Li4Fe3TeO12 (P2) by r2SCAN+U → m*h (∥ [10−1]) 4.2 mₑ, m*h (∥ [101]) 34 mₑ
Cl5 Pu1 Tl1 (C2/c) by r2SCAN+rVV10 → mh* (∥ b) 2.3 mₑ, m*h (7° off [101]) 2.6 mₑ, m*h (4° off [10−1]) 10 mₑ
NaAc(CN2)2 (I422) by DFT (r2SCAN) → basal-plane hole effective mass 1.1 mₑ, hole effective mass along c 2.2 mₑ
Mg3 N6 U1 Y2 (C2/m) by DFT (r2SCAN) → m*h (6° off [10−1]) 0.94 mₑ, m*h (9° off [101]) 1.9 mₑ, mh* (∥ b) 1.9 mₑ
Br1 Cu1 Hg1 Se1 (Pmma) by r2SCAN+rVV10 → mh* (∥ b) 0.78 mₑ, hole effective mass along the a axis 2.7 mₑ, hole effective mass along c 37 mₑ
Bi5 I1 O7 (Ibca) by r2SCAN+rVV10 → hole effective mass along the a axis 1.4 mₑ, mh* (∥ b) 1.5 mₑ, hole effective mass along c 2.6 mₑ
C12H15N5O8 (P-1) by r2SCAN+rVV10 → effective mass of holes at 5° to the b-axis 4.1 mₑ, effective mass of holes at 9° to the a-axis 11 mₑ
O6 Pb1 Sr1 Te1 (P-31c) by DFT (r2SCAN) → basal-plane hole effective mass 7.7 mₑ, hole effective mass along c 5.2 mₑ
gamma-Ag3SI by DFT (r2SCAN) → basal-plane hole effective mass 1.3 mₑ, hole effective mass along c 1.6 mₑ
Ca2 Np1 O8 Pa1 (P2/m) by DFT (r2SCAN) → effective mass of holes at 2° to the bc-plane normal 1.4 mₑ, mh* (∥ b) 3.2 mₑ, hole effective mass at 2 degrees from the crystallographic c direction 7.7 mₑ
C7H6HgI2N2 (P21/c) by r2SCAN+rVV10 → hole effective mass along the a axis 1.0 mₑ, mh* (∥ b) 6.7 mₑ
F1 Lu1 O3 Se1 (P2_1/m) by DFT (r2SCAN) → hole effective mass along the a axis 1.0 mₑ, out-of-plane hole effective mass (⊥ ab) 4.2 mₑ, mh* (∥ b) 16 mₑ
ordered W0.75Mo0.25Se2 (P-6m2) by r2SCAN+rVV10 → basal-plane hole effective mass 0.80 mₑ, hole effective mass along c 3.0 mₑ
Cl5 Cs3 Ni1 (P-1) by r2SCAN+U+rVV10 → effective mass of holes at 3° to the b-axis 3.4 mₑ, hole effective mass along the a axis 3.5 mₑ, hole effective mass at 3° from the normal to the ab plane 29 mₑ
Cu3 Fe4 O24 V6 (P1) by r2SCAN+U → effective mass of holes at 17° to the b-axis 9.6 mₑ, m*h (8° off [111]) 25 mₑ
Ce1 Cl6 Tl2 (P2_1/c) by r2SCAN+rVV10 → hole effective mass at 4° from the normal to the ab plane 0.99 mₑ, effective mass of holes at 4° to the a-axis 2.0 mₑ, mh* (∥ b) 4.2 mₑ